Within DFT-HSE06, HfZrNiS4 in Cm (+2% biaxial strain in the (001) plane) is found to have a calculated band gap E_g of 1.0 eV.

Within DFT-r2SCAN, Mg4CsPAs2 in P4/mmm (remark: without LO-TO splitting) is found to have a top zone-centre optical mode of 324 1/cm.

Within DFT-PBEsol, arsenopyrite-type IrN2 (uniaxially strained by -1.5% along [100]) is found to have a calculated lowest direct bandgap of 1.020 eV.

GaCuZr in P-6m2 was studied in SevenNet-0 (machine-learned potential) (remark: doubtful: it relaxed to a cell whose proportions differ from the given one's by over 8%), where its formation energy from the elements equals -0.4 eV per atom.

Within AM05, V2Ta2GeSi in P4mm is found to have a formation energy from the elements of -0.5 eV per atom.

Within DFT-r2SCAN, ZrSi7 in Fm-3m is found to have a calculated band gap E_g of 0.0 eV.

Within DFT-PBEsol, In3Co2Ta3 in P-62m is found to have a net magnetization of 0.2 Bohr magnetons per atom.

Within DFT-HSE06, Al4C2SSe in I-4 (shear strain of +5.4% between the [100] and [001] directions) is found to have a calculated lowest direct bandgap of 2.130 eV.

B3 MgSe ((001)-plane biaxial strain: +3%) was studied in DFT-PBEsol, where its E_strain equals 5.301 meV per atom and its mean biaxial stress (tension positive) equals 1.036 GPa.

Within PET-OMAD-S (machine-learned potential), Au2CuAl in P4/mmm is found to have a volume per atom of 15 A^3/atom.

ZrYGe in P4/nmm was studied in vdW-DF-cx, where its volume per atom equals 22 A^3/atom.

Sn2BO3Br in P321 was studied in DFT-r2SCAN, where its calculated band gap E_g equals 2.8 eV.

Within DFT-HSE06, In2GaAl2N5 in I-4m2 is found to have a calculated band gap E_g of 2.2 eV.

SnAg2BeTe4 in I-42m (shear strain of +2.25% between the [100] and [001] directions) was studied in DFT-PBEsol (remark: without LO-TO splitting), where its top zone-centre optical mode equals 462 1/cm.

Pd2Ni3Co in P3m1 (fixed CoNi3Cu2 cell) was studied in MACE-MPA-0 (machine-learned potential) (remark: without LO-TO splitting), where its top zone-centre optical mode equals 329 1/cm.

Zn2NaKSb2 in P-3m1 was studied in DFT-HSE06, where its calculated band gap E_g equals 1.5 eV.